With PBEsol on HSE06 geometries, we obtain for the V(Ga)–Mn(Ga) center in GaN (charge +2, spin 5/2, about Cs symmetry, nucleus: Mn with 4 N at 1.68 to 1.87 Å, part of the defect and with the most spin) (remark: not checked against measurements; a state with opposed spins is lower; the ground state is unsure; not a gapped ground state in this method; the sign means little, as η is near 1) a nuclear quadrupole coupling constant of ⁵⁵Mn of 19.4 MHz.